{"compound": "GaN (gallium(III) nitride)", "system": "vacant gallium site paired with gallium-site scandium, charge 0, spin 3/2, about Cs symmetry, nucleus: Ga with 4 N at 1.93 to 1.95 Å, 1.93 Å from the atom with the most spin, mean of 2 alike", "method": "HSE06", "⁶⁹Ga nuclear quadrupole coupling eQV_zz/h [MHz]": 10.8, "ηQ": 0.22, "spin density integrated over the atom's Voronoi cell [electrons]": -0.006, "s-orbital spin population in the atom's PAW sphere [electrons]": -0.006, "p-projected spin magnetization within the atom's PAW sphere [electrons]": -0.011, "d-projected spin magnetization within the atom's PAW sphere [electrons]": 0.009}
{"compound": "beta-Ga2O3", "space_group": "C2/m", "system": "K on Ga's site, charge -1, spin 1/2, on the Ga site with 6 O at a mean 2.00 Å, about C1 symmetry, nucleus: Ga with 4 O at 1.83 to 1.85 Å, 2.91 Å from the atom with the most spin", "method": "r²SCAN on HSE06 geometries", "remark": "this charge is never the stable one", "⁶⁹Ga nuclear quadrupole coupling eQV_zz/h [MHz]": 13.5, "spin density integrated over the atom's Voronoi cell [electrons]": -0.003}